We ran r2SCAN+rVV10 on a random alloy of AgIn0.1Al0.9Te2 (I-42d) and found that its volume is 31 Å3/atom. We ran DFT-r2SCAN on a random alloy of Ir0.75Ti0.25O2 (P42/mnm) (remark: Its Ir was calculated without spin, though such an ion may have a moment. In our three tests the state with spin was the lower, so these values may be a wrong state's) and found that its volume is 11 Å3/atom. When a random alloy of Sr0.095Ba0.905TiO3 (Pm-3m) is calculated with DFT-r2SCAN (remark: The cell didn't keep the structure that is given, since the atoms of one kind of site moved 0.14 Å together, so its values are those of a distorted form), the volume is 13 Å3/atom. We ran DFT-r2SCAN on a random substitutional alloy of Cu2SiSe2.688S0.312 (Cc, monoclinic) and found that its volume is 20 Å3/atom. When RuCl2F (Immm, orthorhombic) is calculated with r2SCAN+rVV10, the volume is 19 Å3/atom. When a random substitutional alloy of Nb5SeTe3 (I4/m, tetragonal) is calculated with DFT-r2SCAN, the volume is 21 Å3/atom. We ran r2SCAN+rVV10 on Tl2PbNb2O7 (C2/m) and found that its volume is 15 Å3/atom. We ran DFT-r2SCAN on a random substitutional alloy of Sc0.367Al0.633N (P6_3mc, hexagonal) and found that its volume is 12 Å3/atom. We ran r2SCAN+U on BaFe3(PO4)3 (Imma, orthorhombic) and found that its volume is 12 Å3/atom. We ran DFT-r2SCAN on a random substitutional alloy of Mo0.25Ga0.75P (F-43m, cubic) and found that its volume is 20 Å3/atom. When a random substitutional alloy of Lu2Ti1.3Sn0.7O7 (Fd-3m, cubic) is calculated with DFT-r2SCAN, the volume is 12 Å3/atom. When Ta2PdSe2S4 (C2/m) is calculated with r2SCAN+rVV10, the volume is 20 Å3/atom.